DFT results

With PBE0-D3(BJ)//ωB97X-D3(BJ), we obtain for dissociative ionization of gaseous SbCl2Br into SbCl2 + Br⁺ + 2 e⁻ by electron impact (remark: not checked against measurements) a thermodynamic energy threshold E_thr at 0 K of 14.57 eV. With r²SCAN, we obtain for N on O's site in amorphous InGaZnO4 (at an O site originally bonded to Ga at 1.81 Å, Zn at 2.00 Å, In at 2.10 Å) (remark: a learned potential made the glass; not checked against measurements, and a related check on crystals missed; the RPA puts such levels lower in energy; one site in one model) an E_CBM - E(+/−) of 0.59 eV. With r²SCAN, we obtain for Pt on Ir's site at the coherent twin boundary on (111) in Ir in Fm-3m (remark: not checked against measurements) a ΔE_seg (site adjacent to the fault plane, nearest position, negative = segregation favored) of -0.036 eV. With HSE06 on r2SCAN geometries, we obtain for P_N at the (0001) extrinsic stacking fault in hexagonal gallium nitride (GaN) in P63mc (in the q = 0 charge state) (remark: not checked against measurements) a ΔE_seg (site adjacent to the fault plane, nearest position, negative = segregation favored) of -0.101 eV and a segregation energy at the lowest-energy site near the fault (negative = bound) of -0.110 eV. With PBE0-D3(BJ)/SMD//B3LYP-D4, we obtain for Ge–Ge bond oxidation in GeH2(GeH3)-GeH3 (a germanium cluster model) by HOCl in aqueous solution (single-step oxidation in 1 M etchant, 3 extra water molecules treated explicitly) (remark: this method missed its lab check; B3LYP-D4 and ωB97M-V disagree, so the saddle may be misplaced; ωB97M-V's barriers for Ge and SiGe are far above those from measured etch rates) a Δ‡G at 25 °C (greatest increase from the reactants or any preceding local minimum) of 119.8 kJ/mol and a base-10 logarithm of the per-bond Eyring rate in s⁻¹ at 25 °C and an etchant concentration of 1 mol L⁻¹ of -8.2. Calculations on a double Sc-for-Ga substitution, as a pair, at the (10-10)-plane 180° domain wall in wurtzite GaN (IDB* zigzag inversion boundary, net charge 0 on the defect, crystal coordinates (0.333, 0.667, 0) and (-0.667, -0.333, 0) in the non-polar parent cell, defect density on the wall 1 per 99 Å², wall moving as a whole flat front) with r2SCAN+rVV10 (remark: not checked against measurements) yield an overall migration barrier of the domain wall past the defect in the easier direction of 3.556 eV, an overall DW propagation barrier across the defect site (harder direction) of 3.556 eV and a DW migration barrier, defect-free, same wall area of 3.439 eV. With HSE06 + Boltzmann transport with a constant mean free path, we obtain for B2 ScIr in Pm-3m (geometry optimized at the r²SCAN level) (remark: the same calculation in r2SCAN missed its lab check) a weak-field ordinary Hall coefficient at 295 K of -3.69 ×10⁻¹⁰ m³/C. Calculations on gaseous Rh(CO)4 (name: tetracarbonylrhodium) with ωB97X-D3(BJ) yield a center–ligand internuclear distance R(Rh–C) of 1.951 angstrom, a C-Rh-C bond angle (min.) of 95 deg and a maximum C-Rh-C angle of 144 deg. With PBE0-D3(BJ)//ωB97X-D3(BJ), we obtain for gaseous As(SiH3) (name: (silyl)arsenic) (remark: not checked against measurements) a vertical ionization energy of 9.17 eV, an IE_ad (rearranged cation structure) of 8.27 eV, a vertical electron affinity of 1.41 eV, an adiabatic electron affinity of 1.55 eV and a vertical electron detachment energy of the anion of 1.64 eV. With ωB97M-V with measured sublimation enthalpies and rev-vdW-DF2's formation energy of the solid, we obtain for MoBr4(g) + 4 SiH3N(CH3)2(g) → MoSi2(s) + 4 CH3NCH2(g) + 2 SiBr2(g) + 8 H2(g) (remark: this method missed its lab check) a Δ_rH(298 K) of 3.48 eV. With r2SCAN+rVV10, we obtain for tin-doped HfO2 in the non-polar orthorhombic Pbcn structure, with Sn on 6.25% of cation sites and uncompensated V_O on 3.12% of O sites (fully relaxed, single Hf30Sn2O62 SQS) a Sn effective coordination number of 4.3, an average bond length of Sn of 2.203 angstrom, a Hf effective coordination number of 5.7, an average bond length of Hf of 2.074 angstrom, an O effective coordination number of 2.9 and an average bond length of O of 2.078 angstrom. Calculations on the aqueous cleavage of the Sb-O bond of Sb(OH)2-OSb(OH)2 (a cluster model of the native oxide of a III-V compound of Sb) by HF with H3O⁺ (associative reaction path, 1 M etchant as a preformed complex, 3 added explicit waters) with ωB97M-V/C-PCM//B3LYP-D4 (remark: this method missed its lab check; no saddle was found, so a constrained structure stands in for it) yield a relative Gibbs energy of TS1 (Sb-F bond forming and H transfer, 25 °C, separated reactants taken as zero) of 47.7 kJ/mol and a free energy of the third transition state (Sb-O bond breaking) with respect to the isolated reactants at 25 °C of 12.8 kJ/mol. Calculations on polar orthorhombic (Pca21) ZrO2 with Sc on 9.38% of the cation sites and V on 9.38% of the cation sites (stress-free, one quasi-random Zr26Sc3V3O64 cell, single domain, axis 1 the long one and 3 along the polarization as counted from fluorite) with r2SCAN+rVV10 (remark: functionals disagree widely) yield a frozen-ion piezoelectric constant e33 of 0.58 C m⁻² and an ion-relaxation contribution to e33 of -1.47 C m⁻². Calculations on Al-terminated CsCl-type RuAl(100) roughened by a half-monolayer strip of its own atoms between two straight steps (terrace width of about 14.9 Å, 89 Å² surface unit cell) with r²SCAN (remark: not checked against measurements) yield a k∥-conserving fraction of electron reflection of 0.47 and a probability of electron reflection into another band of 0.17. With LAK on r2SCAN geometries, we obtain for a Ga atom (bonded to 5 O at 1.87 to 2.03 Å) in amorphous 1:2:1 indium-gallium-zinc oxide (melt-quench model no. 1, without defects) (remark: such values missed their lab check; a learned potential made the glass) a ⁷¹Ga quadrupolar coupling constant C_Q of 9.0 MHz. Calculations on the bimolecular oxidative-addition reaction between Ru(C6H6)(g) and H2O(g) producing RuH(C6H6)(OH)(g) with transition-state theory with Eckart tunneling on ωB97M-V//ωB97X-D3(BJ) (ωB97X-V for some structures) (remark: this method missed its lab check on rates; needs a change of spin, so may be far slower; may be far slower at low pressure) yield a high-pressure-limit log₁₀(reaction efficiency per collision) on the singlet PES at 100 °C of -8.4, a high-pressure-limit log₁₀(reaction efficiency per collision) on the singlet PES at 200 °C of -7.5, a high-pressure-limit log₁₀(reaction efficiency per collision) on the singlet PES at 300 °C of -6.9 and a high-pressure-limit log₁₀(reaction efficiency per collision) on the singlet PES at 400 °C of -6.4. Calculations on Gd on the Cd site in wurtzite cadmium selenide in P63mc with DD-RSH-CAM + a hydrogenic model with r2SCAN's band mass (remark: spin-orbit coupling matters here, and is left out; this method missed its lab check; 4f levels left out) yield an E(+/0) - E_VBM of 2.09 eV and a donor ionization energy (+/0) of 0.02 eV. Calculations on H interstitial in amorphous In-Ga-O (In:Ga = 1:5) (charge +1, H bonded to an O whose neighbours are Ga at 1.90 Å, In at 2.27 Å, In at 2.35 Å, next O at 2.16 Å from the H) with r²SCAN (remark: a learned potential made the glass; this method's wavenumbers just missed their lab check) yield a calculated harmonic O-H stretch frequency of 3606 1/cm, a d(O–H) of 0.972 angstrom and a q_Bader(H) of 0.59 e. With RPBE, we obtain for the hcp Ru(0001) / 7.3 Cl atoms per nm² / CsCl-type NiAl(110) junction (bottom-to-top order, commensurate at 13:7 surface unit cells, ≤1.1% strain, close-packed directions aligned) (remark: the same calculation in r2SCAN missed its lab check; an idealized interface; the parted faces rebuild; a lower structure may exist) a work of separation W_sep at the weakest plane of 0.51 J m-2. Calculations on the Ga–H complex (Ga_Si–H_i) in α-quartz silica (net spin moment: 1 μB for charge +1, 0 μB for charge 0) with HISS yield a generalized coordinate change ΔQ, charge states +1/0 of 2.45 amu^½ Å and a largest atom displacement on changing charge state, +1/0 of 0.21 angstrom. With RPBE, we obtain for hexagonal zinc oxide (ZnO) in P63mc (wurtzite, (11-22)[11-2-3] shear, all other stress components relaxed) (remark: not checked against measurements) an engineering shear strain at peak shear stress of 17.5 %. With r2SCAN+rVV10, we obtain for a neutral In atom on Si's site in clean Si(001)-2×1, with its top layer of Ge (2.36 nm² cell) a d_mean of the In–host bonds, In in the 2nd atomic layer of 2.66 angstrom, a mean length of the In atom's bonds to the host (in the third atomic layer (between the dimer rows)) of 2.57 Å, a mean length of the In atom's bonds to the host (in the third atomic layer (under a dimer row)) of 2.77 Å, a mean length of the In atom's bonds to the host (in the fourth atomic layer (between the dimer rows)) of 2.56 Å, a mean In-host bond distance (In in the 6th atomic layer) of 2.53 angstrom and a mean length of the In atom's bonds to the host (in the ninth atomic layer) of 2.53 Å. With PBEsol on rescaled r2SCAN geometries (VASP), we obtain for Ni in an interstitial site at the intrinsic (111) stacking fault in cubic germanium (Ge) in Fd-3m (in the q = 0 charge state) (remark: not checked against measurements) a minimum segregation energy over the fault sites (E_seg < 0 when bound) of -0.203 eV. With harmonic transition-state theory on r2SCAN+rVV10//rev-vdW-DF2, we obtain for c-[C(CH)CHCHCHCHCH]* + O* → c-[C(C)CHCHCHCHCH]* + OH* on Mo(110) (remark: the same calculation in rev-vdW-DF2 missed its lab check on barriers) a log10(k_f/s⁻¹) at 200 °C, per site at unit coverages of -0.5, a log10(k_f/s⁻¹) at 300 °C, per site at unit coverages of 1.9, a log10(k_f/s⁻¹) at 400 °C, per site at unit coverages of 3.6 and a log₁₀(k_−1/s⁻¹), reverse step, per site with θ = 1 for each reacting adsorbate, T = 300 °C of 9.4. With HSE, we obtain for a near-interface Si dangling bond with two Si neighbours and one O neighbour in La:HfO2/SiO2/Si(001) (interface 1 (SiO2 on the upper Si(001) face), 0.5 Å into the Si) (remark: one site in one model; this method failed its lab check) an ε(+1/0) − E_VBM, Si of 0.22 eV and an ε(0/-1) − E_VBM, Si of 1.12 eV. With PBE0-D3(BJ)//ωB97X-D3(BJ), we obtain for the gas-phase DEA channel CH2SiH3 + e⁻ → SiH3 + CH2⁻ (parent molecule: silylmethyl radical) (remark: not checked against measurements) a thermodynamic energy threshold E_thr at 0 K of 3.54 eV. With a collision-limit estimate on ωB97M-V//PBE0-D3(BJ), we obtain for the gas-phase reaction SbEt3 → SbEt2 + Et (remark: not checked against measurements) a log10 of the upper limit to the high-pressure-limit rate constant (s⁻¹) at 200 °C of -5.6, a log10 of the upper limit to the high-pressure-limit rate constant (s⁻¹) at 300 °C of -1.1 and a log10 of the upper limit to the high-pressure-limit rate constant (s⁻¹) at 400 °C of 2.1. Calculations on atomic Cl adsorbed on Si-terminated C49-TiSi2(021) (axes a < c < b) with detailed balance with unit sticking on RPBE//rev-vdW-DF2 (remark: the same calculation in rev-vdW-DF2 missed its lab check on binding energies) yield a log₁₀ of the desorption rate coefficient in s⁻¹ at 200 °C of -19.5, a log₁₀ of the desorption rate coefficient in s⁻¹ at 300 °C of -13.6 and a log₁₀ of the desorption rate coefficient in s⁻¹ at 400 °C of -9.5. Calculations on the aqueous cleavage of the Si-O bond of SiF3-OGe(OH)3 (a cluster model of SiGe's oxide) by water (helped by H3PO4) (3 further explicit waters, etchant at 1 mol/L, associative path) with LC-ωPBE-D3(BJ)/SMD//B3LYP-D4 (remark: this method missed its lab check; in ωB97M-V/SMD it lies below a neighboring minimum, so is no barrier from that side) yield a G_rel (TS5, H transfer, 25 °C, zero at separated reactants) of 27.2 kJ/mol and a ΔG(TS6, Si–O cleavage) vs. separated reactants at 25 °C of 32.0 kJ/mol. With PBEsol ΔSCF on r2SCAN+rVV10 geometries, we obtain for a surface O atom (bonded to C and Si; 1.1 Å below the adsorbate-free surface's top heavy atom) beside reacted F2 (split into F (on Si) and HF (with H from the slab, with no bond to the surface)) on (0001) face of SiC (4H polytype) bearing one OH per uppermost Si atom (adsorption density 1.02 nm⁻²) (remark: an idealized termination; other products may be lower) an O 1s core-level binding energy (CLBE, from the surface's pre-adsorption vacuum level, aligned to one measured peak) of 536.64 eV. Calculations on dissociative ionization of gaseous SF5Cl into SF4Cl + F⁺ + 2 e⁻ by electron impact with r2SCAN-D4//ωB97X-D3(BJ) (remark: not checked against measurements) yield a thermodynamic energy threshold E_thr at 0 K of 21.27 eV. With rev-vdW-DF2, we obtain for OH on CO/Rh(111) at a precoverage of 9.9 CO/nm² (1.01 nm² of surface per periodic cell) a net atoms-in-molecules (AIM) charge of the adsorbate of -0.42 e, an adsorption-induced work function change of -0.33 eV and an ω_max of the adsorbate (harmonic) of 3552 1/cm.